Simulation summary

## amorphous indium-gallium oxide (1:2 In:Ga), O atom (bonded to 1 In and 2 Ga; 3.06 Å from the defect) at an O vacancy holding one H (charge +1; as H on metal; the missing O was bonded to 2 In and 1 Ga; nearest metals Ga at 1.9 Å, In at 2.7 Å, Ga at 3.0 Å, Ga at 3.2 Å and In at 3.2 Å)
r2SCAN meta-GGA results
remark: such values missed their lab check; a learned potential made the glass
C_Q(¹⁷O): 4.66 MHz
quadrupole asymmetry parameter η: 0.78

## clean Ge(001)-2x1, reaction SbH3(g) → SbH2* + H* (dissociative adsorption; SbH2 goes to the Ge atom and H to the Sn atom) at the two atoms of one dimer (bare Ge and bare Sn), periodic surface cell, 2.56 nm²
transition-state theory on rev-vdW-DF2//r2SCAN+rVV10 results
remark: r2SCAN+rVV10 missed its lab check on barriers; a barrierless path may exist; a lower path may exist
log10 of the reaction rate per free site in s⁻¹ from the gas at 1 Torr and 300 °C: 0.9
log10 of the reaction rate per free site in s⁻¹ from the gas at 1 Torr and 400 °C: 1.1
log10 of the reaction rate per free site in s⁻¹ from the gas at 1 Torr and 500 °C: 1.2
log10 of the rate constant in s⁻¹ from the adsorbed state at 300 °C: 6.2
log10 of the rate constant in s⁻¹ from the adsorbed state at 400 °C: 7.1
log10 of the rate constant in s⁻¹ from the adsorbed state at 500 °C: 7.8

## AlI3(ads) on Al3Ta(110) with Al termination and a precoverage of 17.2 Al/nm², cell cross-section 1.4 nm^2
optB88-vdW//rev-vdW-DF2 results
remark: the same calculation in rev-vdW-DF2 missed its lab check on clean surfaces
adsorption energy (negative values indicate binding): -1.66 eV
shift in adsorption energy vs. the clean surface (positive if weaker): 0.94 eV

## a-In–Ga–Zn–O with cation ratio In:Ga:Zn = 3:1:1, O atom (bonded to 2 In and 1 Ga; 3.44 Å from the defect) at interstitial H (charge +1; as a hydroxyl; nearest metals Zn at 2.4 Å, In at 2.6 Å, In at 2.7 Å, In at 2.8 Å and In at 3.4 Å)
HSE06 on r2SCAN geometries results
remark: such values missed their lab check; a learned potential made the glass
C_Q(¹⁷O): 4.80 MHz

## parallel bilayer CaBr2 (CdI2 prototype) in the eclipsed AA stacking AbC AbC, stacking listed bottom to top, anions in uppercase
rev-vdW-DF2 with spin-orbit coupling results
remark: not checked against measurements
VB maximum at 0.14 of the Γ-to-M segment (upper vacuum level set to zero): -7.458 eV
layer 1 contribution to the VBM (layers counted from the bottom): 50 %
layer 2 contribution to the VBM (layers counted from the bottom): 50 %
conduction band minimum at M relative to the top vacuum level: -2.902 eV
CBM weight on layer 1 from the bottom: 50 %
CBM weight on layer 2 from the bottom: 50 %

## hexagonal La2O3 (space group P-3m1), Ni on La's site, charge 0, spin 3/2, about C3v symmetry, nucleus: La with 7 O at 2.34 to 2.74 Å, 3.34 Å from the atom with the most spin, mean of 3 alike
HSE06 hybrid DFT results
remark: hardly checked against measurements for such a metal; the isotropic part lacks core polarization
¹³⁹La A-tensor principal component (smallest in magnitude): -0.99 MHz
principal ¹³⁹La hyperfine coupling of second-largest magnitude: -1.90 MHz
largest-magnitude principal value of the ¹³⁹La hyperfine tensor: -2.00 MHz

## a-In–Ga–Zn–O with cation ratio In:Ga:Zn = 3:2:1, O atom (bonded to 2 Ga and 1 Zn; 2.65 Å from the defect) at an O vacancy holding one H (charge -1; as H on metal; the missing O was bonded to 2 In, 1 Ga and 1 Zn; nearest metals Ga at 2.1 Å, In at 2.1 Å, Zn at 2.5 Å, In at 2.5 Å and In at 3.6 Å)
LAK on r2SCAN geometries results
remark: such values missed their lab check; a learned potential made the glass; metals trap two of the electrons, and in HSE06 such forms are almost never as stable as charge +1; includes a lasting rearrangement of the glass
C_Q(¹⁷O): 3.05 MHz

## amorphous gallium-zinc oxide (5:1 Ga:Zn), O atom (of a hydroxyl; neighbours Ga at 2.01 Å (which has 5 O), Ga at 2.11 Å (5 O), Zn at 2.19 Å (4 O); H at 0.967 Å; 0.97 Å from the defect) at interstitial H (charge -1; as a hydroxyl; nearest metals Ga at 2.5 Å, Zn at 2.6 Å, Ga at 2.7 Å, Zn at 2.8 Å and Ga at 3.0 Å)
HSE06 ΔSCF on r2SCAN geometries results
remark: a learned potential made the glass; metals trap two of the electrons; without the cell's charged background, about 0.2 eV higher per unit of positive charge
XPS chemical shift ΔEb of the O 1s level relative to its mean in the defect-free film: 0.74 eV